Calculated properties

1. KDyCdTe3 [Cmcm]: r2SCAN+rVV10 r2SCAN-BTE κ_l ∥ a at 300 K 1.49 W/m-K, lattice thermal conductivity along the b axis at 300 K (BTE, r2SCAN) 0.37 W/m-K, κ_ph ∥ c (300 K, BTE, r2SCAN) 1.00 W/m-K, cutoff MFP giving half of the total lattice thermal conductivity at 300 K by the BTE with the r2SCAN meta-GGA 14.0 nm, isotopically pure average lattice thermal conductivity at 300 K (r2SCAN, BTE) 0.96 W/m-K, four-phonon (4ph) share of scattering among the phonons responsible for heat transport at 300 K from the Peierls–Boltzmann equation in r2SCAN 13.7 %
2. Mg2Ge3O8 [C2/m]: r2SCAN r2SCAN-BTE κ_l ∥ a at 300 K 14.44 W/m-K, lattice thermal conductivity along the b axis at 300 K (BTE, r2SCAN) 18.55 W/m-K, κ_ph ∥ c (300 K, BTE, r2SCAN) 24.52 W/m-K, cutoff MFP giving half of the total lattice thermal conductivity at 300 K by the BTE with the r2SCAN meta-GGA 82.9 nm, isotopically pure average lattice thermal conductivity at 300 K (r2SCAN, BTE) 19.56 W/m-K, four-phonon (4ph) share of scattering among the phonons responsible for heat transport at 300 K from the Peierls–Boltzmann equation in r2SCAN 2.6 %
3. triclinic CaSi2O5: r2SCAN r2SCAN-BTE κ_l ∥ a at 300 K 4.79 W/m-K, lattice thermal conductivity along the b axis at 300 K (BTE, r2SCAN) 8.78 W/m-K, κ_ph ∥ c (300 K, BTE, r2SCAN) 6.69 W/m-K, cutoff MFP giving half of the total lattice thermal conductivity at 300 K by the BTE with the r2SCAN meta-GGA 37.1 nm, isotopically pure average lattice thermal conductivity at 300 K (r2SCAN, BTE) 6.76 W/m-K, four-phonon (4ph) share of scattering among the phonons responsible for heat transport at 300 K from the Peierls–Boltzmann equation in r2SCAN 5.0 %
4. Ce5Hf2O12 [C2/m]: r2SCAN (remark: without scattering by electrons or spins) r2SCAN-BTE κ_l ∥ a at 300 K 4.13 W/m-K, lattice thermal conductivity along the b axis at 300 K (BTE, r2SCAN) 5.73 W/m-K, κ_ph ∥ c (300 K, BTE, r2SCAN) 4.23 W/m-K, isotopically pure average lattice thermal conductivity at 300 K (r2SCAN, BTE) 4.70 W/m-K, lattice thermal conductivity along the most conductive direction at 300 K (BTE, r2SCAN) 5.73 W/m-K
5. KNaSmTaO5 [P4/nmm]: r2SCAN r2SCAN-BTE κ_l ∥ a at 300 K 3.20 W/m-K, lattice thermal conductivity along the b axis at 300 K (BTE, r2SCAN) 3.20 W/m-K, κ_ph ∥ c (300 K, BTE, r2SCAN) 1.99 W/m-K, cutoff MFP giving half of the total lattice thermal conductivity at 300 K by the BTE with the r2SCAN meta-GGA 28.1 nm, isotopically pure average lattice thermal conductivity at 300 K (r2SCAN, BTE) 2.81 W/m-K, four-phonon (4ph) share of scattering among the phonons responsible for heat transport at 300 K from the Peierls–Boltzmann equation in r2SCAN 11.6 %
6. MgAl2SiN4 [I-42m]: r2SCAN r2SCAN-BTE κ_l ∥ a at 300 K 125.68 W/m-K, lattice thermal conductivity along the b axis at 300 K (BTE, r2SCAN) 125.68 W/m-K, κ_ph ∥ c (300 K, BTE, r2SCAN) 118.84 W/m-K, cutoff MFP giving half of the total lattice thermal conductivity at 300 K by the BTE with the r2SCAN meta-GGA 169.1 nm, isotopically pure average lattice thermal conductivity at 300 K (r2SCAN, BTE) 131.51 W/m-K, four-phonon (4ph) share of scattering among the phonons responsible for heat transport at 300 K from the Peierls–Boltzmann equation in r2SCAN 2.0 %
7. CaCd2Se3 [Imm2]: r2SCAN+rVV10 r2SCAN-BTE κ_l ∥ a at 300 K 2.92 W/m-K, lattice thermal conductivity along the b axis at 300 K (BTE, r2SCAN) 1.71 W/m-K, κ_ph ∥ c (300 K, BTE, r2SCAN) 1.61 W/m-K, cutoff MFP giving half of the total lattice thermal conductivity at 300 K by the BTE with the r2SCAN meta-GGA 19.5 nm, isotopically pure average lattice thermal conductivity at 300 K (r2SCAN, BTE) 2.10 W/m-K, four-phonon (4ph) share of scattering among the phonons responsible for heat transport at 300 K from the Peierls–Boltzmann equation in r2SCAN 21.8 %
8. Mg4Te3S [Pmm2]: r2SCAN+rVV10 r2SCAN-BTE κ_l ∥ a at 300 K 9.53 W/m-K, lattice thermal conductivity along the b axis at 300 K (BTE, r2SCAN) 7.23 W/m-K, κ_ph ∥ c (300 K, BTE, r2SCAN) 6.97 W/m-K, cutoff MFP giving half of the total lattice thermal conductivity at 300 K by the BTE with the r2SCAN meta-GGA 91.9 nm, isotopically pure average lattice thermal conductivity at 300 K (r2SCAN, BTE) 8.26 W/m-K, four-phonon (4ph) share of scattering among the phonons responsible for heat transport at 300 K from the Peierls–Boltzmann equation in r2SCAN 13.8 %
9. CuAuS [Cmcm]: r2SCAN r2SCAN-BTE κ_l ∥ a at 300 K 4.22 W/m-K, lattice thermal conductivity along the b axis at 300 K (BTE, r2SCAN) 1.61 W/m-K, κ_ph ∥ c (300 K, BTE, r2SCAN) 3.07 W/m-K, cutoff MFP giving half of the total lattice thermal conductivity at 300 K by the BTE with the r2SCAN meta-GGA 19.4 nm, isotopically pure average lattice thermal conductivity at 300 K (r2SCAN, BTE) 2.98 W/m-K, four-phonon (4ph) share of scattering among the phonons responsible for heat transport at 300 K from the Peierls–Boltzmann equation in r2SCAN 21.2 %
10. MgHgO2 [R-3m]: r2SCAN r2SCAN-BTE κ_l ∥ a at 300 K 18.18 W/m-K, lattice thermal conductivity along the b axis at 300 K (BTE, r2SCAN) 18.18 W/m-K, κ_ph ∥ c (300 K, BTE, r2SCAN) 29.11 W/m-K, cutoff MFP giving half of the total lattice thermal conductivity at 300 K by the BTE with the r2SCAN meta-GGA 41.2 nm, isotopically pure average lattice thermal conductivity at 300 K (r2SCAN, BTE) 22.29 W/m-K, four-phonon (4ph) share of scattering among the phonons responsible for heat transport at 300 K from the Peierls–Boltzmann equation in r2SCAN 8.0 %
11. Y2CuSe [Cmcm]: r2SCAN+rVV10 (remark: without scattering by electrons; metallic, and in good metals electrons carry most of the heat; the lattice part leaves out scattering by electrons, so may be too high) r2SCAN-BTE κ_l ∥ a at 300 K 8.50 W/m-K, lattice thermal conductivity along the b axis at 300 K (BTE, r2SCAN) 2.25 W/m-K, κ_ph ∥ c (300 K, BTE, r2SCAN) 8.51 W/m-K, isotopically pure average lattice thermal conductivity at 300 K (r2SCAN, BTE) 6.60 W/m-K, lattice thermal conductivity along the most conductive direction at 300 K (BTE, r2SCAN) 8.51 W/m-K
12. Cu2GaS3 [Cc]: r2SCAN (remark: without scattering by electrons; metallic, and in good metals electrons carry most of the heat; the lattice part leaves out scattering by electrons, so may be too high) r2SCAN-BTE κ_l ∥ a at 300 K 17.11 W/m-K, lattice thermal conductivity along the b axis at 300 K (BTE, r2SCAN) 16.20 W/m-K, κ_ph ∥ c (300 K, BTE, r2SCAN) 18.31 W/m-K, isotopically pure average lattice thermal conductivity at 300 K (r2SCAN, BTE) 17.18 W/m-K, lattice thermal conductivity along the most conductive direction at 300 K (BTE, r2SCAN) 18.56 W/m-K
13. Mg2GaSbN4 [Pmn2_1]: r2SCAN r2SCAN-BTE κ_l ∥ a at 300 K 76.82 W/m-K, lattice thermal conductivity along the b axis at 300 K (BTE, r2SCAN) 48.17 W/m-K, κ_ph ∥ c (300 K, BTE, r2SCAN) 63.21 W/m-K, cutoff MFP giving half of the total lattice thermal conductivity at 300 K by the BTE with the r2SCAN meta-GGA 337.1 nm, isotopically pure average lattice thermal conductivity at 300 K (r2SCAN, BTE) 65.87 W/m-K, four-phonon (4ph) share of scattering among the phonons responsible for heat transport at 300 K from the Peierls–Boltzmann equation in r2SCAN 2.6 %
14. Mg2Sn2As3P [C2]: r2SCAN r2SCAN-BTE κ_l ∥ a at 300 K 13.81 W/m-K, lattice thermal conductivity along the b axis at 300 K (BTE, r2SCAN) 12.34 W/m-K, κ_ph ∥ c (300 K, BTE, r2SCAN) 11.85 W/m-K, cutoff MFP giving half of the total lattice thermal conductivity at 300 K by the BTE with the r2SCAN meta-GGA 215.2 nm, isotopically pure average lattice thermal conductivity at 300 K (r2SCAN, BTE) 13.03 W/m-K, four-phonon (4ph) share of scattering among the phonons responsible for heat transport at 300 K from the Peierls–Boltzmann equation in r2SCAN 8.6 %
15. KGaSb4 [Pnma]: r2SCAN r2SCAN-BTE κ_l ∥ a at 300 K 0.64 W/m-K, lattice thermal conductivity along the b axis at 300 K (BTE, r2SCAN) 2.97 W/m-K, κ_ph ∥ c (300 K, BTE, r2SCAN) 0.66 W/m-K, cutoff MFP giving half of the total lattice thermal conductivity at 300 K by the BTE with the r2SCAN meta-GGA 16.1 nm, isotopically pure average lattice thermal conductivity at 300 K (r2SCAN, BTE) 1.44 W/m-K, four-phonon (4ph) share of scattering among the phonons responsible for heat transport at 300 K from the Peierls–Boltzmann equation in r2SCAN 12.9 %
16. BeZnSn2As4 [I-4]: r2SCAN r2SCAN-BTE κ_l ∥ a at 300 K 19.27 W/m-K, lattice thermal conductivity along the b axis at 300 K (BTE, r2SCAN) 19.27 W/m-K, κ_ph ∥ c (300 K, BTE, r2SCAN) 16.63 W/m-K, cutoff MFP giving half of the total lattice thermal conductivity at 300 K by the BTE with the r2SCAN meta-GGA 211.3 nm, isotopically pure average lattice thermal conductivity at 300 K (r2SCAN, BTE) 19.46 W/m-K, four-phonon (4ph) share of scattering among the phonons responsible for heat transport at 300 K from the Peierls–Boltzmann equation in r2SCAN 10.1 %
17. MgCdSn2As4 [I-4]: r2SCAN+rVV10 r2SCAN-BTE κ_l ∥ a at 300 K 7.99 W/m-K, lattice thermal conductivity along the b axis at 300 K (BTE, r2SCAN) 7.99 W/m-K, κ_ph ∥ c (300 K, BTE, r2SCAN) 7.56 W/m-K, cutoff MFP giving half of the total lattice thermal conductivity at 300 K by the BTE with the r2SCAN meta-GGA 234.4 nm, isotopically pure average lattice thermal conductivity at 300 K (r2SCAN, BTE) 7.96 W/m-K, four-phonon (4ph) share of scattering among the phonons responsible for heat transport at 300 K from the Peierls–Boltzmann equation in r2SCAN 14.3 %
18. TeSeBr [P-1]: r2SCAN+rVV10 (remark: without scattering by electrons) r2SCAN-BTE κ_l ∥ a at 300 K 2.26 W/m-K, lattice thermal conductivity along the b axis at 300 K (BTE, r2SCAN) 0.48 W/m-K, κ_ph ∥ c (300 K, BTE, r2SCAN) 0.45 W/m-K, isotopically pure average lattice thermal conductivity at 300 K (r2SCAN, BTE) 0.99 W/m-K, lattice thermal conductivity along the most conductive direction at 300 K (BTE, r2SCAN) 2.26 W/m-K
19. Mg2Te3O8 [C2/c]: r2SCAN r2SCAN-BTE κ_l ∥ a at 300 K 3.39 W/m-K, lattice thermal conductivity along the b axis at 300 K (BTE, r2SCAN) 2.79 W/m-K, κ_ph ∥ c (300 K, BTE, r2SCAN) 3.67 W/m-K, cutoff MFP giving half of the total lattice thermal conductivity at 300 K by the BTE with the r2SCAN meta-GGA 29.6 nm, isotopically pure average lattice thermal conductivity at 300 K (r2SCAN, BTE) 3.25 W/m-K, four-phonon (4ph) share of scattering among the phonons responsible for heat transport at 300 K from the Peierls–Boltzmann equation in r2SCAN 6.7 %
20. zinc-blende CdSe [F-43m]: r2SCAN+rVV10 r2SCAN-BTE κ_l ∥ a at 300 K 7.07 W/m-K, lattice thermal conductivity along the b axis at 300 K (BTE, r2SCAN) 7.07 W/m-K, κ_ph ∥ c (300 K, BTE, r2SCAN) 7.07 W/m-K, cutoff MFP giving half of the total lattice thermal conductivity at 300 K by the BTE with the r2SCAN meta-GGA 145.5 nm, isotopically pure average lattice thermal conductivity at 300 K (r2SCAN, BTE) 7.30 W/m-K, four-phonon contribution to the total scattering rate of heat-carrying phonons at 300 K (dispersion-corrected r2SCAN) 42.2 %; vs expt.: CdSe (hexagonal, P63mc): thermal conductivity 6.9 W/(m K) (single crystal, along c); CdSe (hexagonal, point group 6mm, P63mc): thermal conductivity 6.2 W/(m K) (single crystal, in the basal plane, 293 K)
21. ferroelectric LiNbO3: r2SCAN r2SCAN-BTE κ_l ∥ a at 300 K 4.12 W/m-K, lattice thermal conductivity along the b axis at 300 K (BTE, r2SCAN) 4.12 W/m-K, κ_ph ∥ c (300 K, BTE, r2SCAN) 5.52 W/m-K, cutoff MFP giving half of the total lattice thermal conductivity at 300 K by the BTE with the r2SCAN meta-GGA 13.6 nm, isotopically pure average lattice thermal conductivity at 300 K (r2SCAN, BTE) 4.60 W/m-K, four-phonon (4ph) share of scattering among the phonons responsible for heat transport at 300 K from the Peierls–Boltzmann equation in r2SCAN 7.9 %; vs expt.: thermal conductivity 4.5 W/(m K) (single crystal, in the basal plane, 300 K), thermal conductivity 4.4 W/(m K) (single crystal, along c, 300 K)
22. Ba2CrNbO6 [P6_3/mmc]: r2SCAN (remark: without scattering by spins) r2SCAN-BTE κ_l ∥ a at 300 K 5.37 W/m-K, lattice thermal conductivity along the b axis at 300 K (BTE, r2SCAN) 5.37 W/m-K, κ_ph ∥ c (300 K, BTE, r2SCAN) 5.02 W/m-K, isotopically pure average lattice thermal conductivity at 300 K (r2SCAN, BTE) 5.31 W/m-K, lattice thermal conductivity along the most conductive direction at 300 K (BTE, r2SCAN) 5.37 W/m-K
23. Ga3O3(AsO4) [R3m]: r2SCAN r2SCAN-BTE κ_l ∥ a at 300 K 4.91 W/m-K, lattice thermal conductivity along the b axis at 300 K (BTE, r2SCAN) 4.91 W/m-K, κ_ph ∥ c (300 K, BTE, r2SCAN) 5.16 W/m-K, cutoff MFP giving half of the total lattice thermal conductivity at 300 K by the BTE with the r2SCAN meta-GGA 29.1 nm, isotopically pure average lattice thermal conductivity at 300 K (r2SCAN, BTE) 5.01 W/m-K, four-phonon (4ph) share of scattering among the phonons responsible for heat transport at 300 K from the Peierls–Boltzmann equation in r2SCAN 20.5 %
24. Ga2GeTe [I-42d]: r2SCAN r2SCAN-BTE κ_l ∥ a at 300 K 10.12 W/m-K, lattice thermal conductivity along the b axis at 300 K (BTE, r2SCAN) 10.12 W/m-K, κ_ph ∥ c (300 K, BTE, r2SCAN) 9.18 W/m-K, cutoff MFP giving half of the total lattice thermal conductivity at 300 K by the BTE with the r2SCAN meta-GGA 90.8 nm, isotopically pure average lattice thermal conductivity at 300 K (r2SCAN, BTE) 10.09 W/m-K, four-phonon (4ph) share of scattering among the phonons responsible for heat transport at 300 K from the Peierls–Boltzmann equation in r2SCAN 10.0 %
25. CuZnAuSiTe4 [I-4]: r2SCAN+rVV10 r2SCAN-BTE κ_l ∥ a at 300 K 1.17 W/m-K, lattice thermal conductivity along the b axis at 300 K (BTE, r2SCAN) 1.17 W/m-K, κ_ph ∥ c (300 K, BTE, r2SCAN) 0.82 W/m-K, cutoff MFP giving half of the total lattice thermal conductivity at 300 K by the BTE with the r2SCAN meta-GGA 11.6 nm, isotopically pure average lattice thermal conductivity at 300 K (r2SCAN, BTE) 1.07 W/m-K, four-phonon (4ph) share of scattering among the phonons responsible for heat transport at 300 K from the Peierls–Boltzmann equation in r2SCAN 20.9 %
26. ZrTiInN [P-3m1]: r2SCAN (remark: without scattering by electrons; metallic, and in good metals electrons carry most of the heat; the lattice part leaves out scattering by electrons, so may be too high) r2SCAN-BTE κ_l ∥ a at 300 K 17.70 W/m-K, lattice thermal conductivity along the b axis at 300 K (BTE, r2SCAN) 17.70 W/m-K, κ_ph ∥ c (300 K, BTE, r2SCAN) 6.40 W/m-K, isotopically pure average lattice thermal conductivity at 300 K (r2SCAN, BTE) 14.97 W/m-K, lattice thermal conductivity along the most conductive direction at 300 K (BTE, r2SCAN) 17.70 W/m-K
27. PrGaO3 [Pnma]: r2SCAN r2SCAN-BTE κ_l ∥ a at 300 K 5.08 W/m-K, lattice thermal conductivity along the b axis at 300 K (BTE, r2SCAN) 5.73 W/m-K, κ_ph ∥ c (300 K, BTE, r2SCAN) 6.49 W/m-K, cutoff MFP giving half of the total lattice thermal conductivity at 300 K by the BTE with the r2SCAN meta-GGA 43.8 nm, isotopically pure average lattice thermal conductivity at 300 K (r2SCAN, BTE) 5.79 W/m-K, four-phonon (4ph) share of scattering among the phonons responsible for heat transport at 300 K from the Peierls–Boltzmann equation in r2SCAN 6.0 %
28. SrGa4Se7 [Pmn2_1]: r2SCAN+rVV10 r2SCAN-BTE κ_l ∥ a at 300 K 0.59 W/m-K, lattice thermal conductivity along the b axis at 300 K (BTE, r2SCAN) 1.22 W/m-K, κ_ph ∥ c (300 K, BTE, r2SCAN) 1.07 W/m-K, cutoff MFP giving half of the total lattice thermal conductivity at 300 K by the BTE with the r2SCAN meta-GGA 17.9 nm, isotopically pure average lattice thermal conductivity at 300 K (r2SCAN, BTE) 0.97 W/m-K, four-phonon (4ph) share of scattering among the phonons responsible for heat transport at 300 K from the Peierls–Boltzmann equation in r2SCAN 14.8 %
29. SrLaO2Br [Cmcm]: r2SCAN r2SCAN-BTE κ_l ∥ a at 300 K 2.06 W/m-K, lattice thermal conductivity along the b axis at 300 K (BTE, r2SCAN) 0.48 W/m-K, κ_ph ∥ c (300 K, BTE, r2SCAN) 2.73 W/m-K, cutoff MFP giving half of the total lattice thermal conductivity at 300 K by the BTE with the r2SCAN meta-GGA 2.8 nm, isotopically pure average lattice thermal conductivity at 300 K (r2SCAN, BTE) 1.76 W/m-K, four-phonon (4ph) share of scattering among the phonons responsible for heat transport at 300 K from the Peierls–Boltzmann equation in r2SCAN 18.0 %
30. GeSeS [P2_1/c]: r2SCAN+rVV10 r2SCAN-BTE κ_l ∥ a at 300 K 1.15 W/m-K, lattice thermal conductivity along the b axis at 300 K (BTE, r2SCAN) 2.28 W/m-K, κ_ph ∥ c (300 K, BTE, r2SCAN) 4.10 W/m-K, cutoff MFP giving half of the total lattice thermal conductivity at 300 K by the BTE with the r2SCAN meta-GGA 28.8 nm, isotopically pure average lattice thermal conductivity at 300 K (r2SCAN, BTE) 2.56 W/m-K, four-phonon (4ph) share of scattering among the phonons responsible for heat transport at 300 K from the Peierls–Boltzmann equation in r2SCAN 11.5 %
31. Cu2Ga2Te3Se [C2]: r2SCAN+rVV10 r2SCAN-BTE κ_l ∥ a at 300 K 10.30 W/m-K, lattice thermal conductivity along the b axis at 300 K (BTE, r2SCAN) 9.77 W/m-K, κ_ph ∥ c (300 K, BTE, r2SCAN) 9.82 W/m-K, cutoff MFP giving half of the total lattice thermal conductivity at 300 K by the BTE with the r2SCAN meta-GGA 154.5 nm, isotopically pure average lattice thermal conductivity at 300 K (r2SCAN, BTE) 10.17 W/m-K, four-phonon (4ph) share of scattering among the phonons responsible for heat transport at 300 K from the Peierls–Boltzmann equation in r2SCAN 13.7 %
32. BiGaSe3 [P21/m]: r2SCAN+rVV10 r2SCAN-BTE κ_l ∥ a at 300 K 0.62 W/m-K, lattice thermal conductivity along the b axis at 300 K (BTE, r2SCAN) 4.20 W/m-K, κ_ph ∥ c (300 K, BTE, r2SCAN) 1.03 W/m-K, cutoff MFP giving half of the total lattice thermal conductivity at 300 K by the BTE with the r2SCAN meta-GGA 19.1 nm, isotopically pure average lattice thermal conductivity at 300 K (r2SCAN, BTE) 1.99 W/m-K, four-phonon (4ph) share of scattering among the phonons responsible for heat transport at 300 K from the Peierls–Boltzmann equation in r2SCAN 9.7 %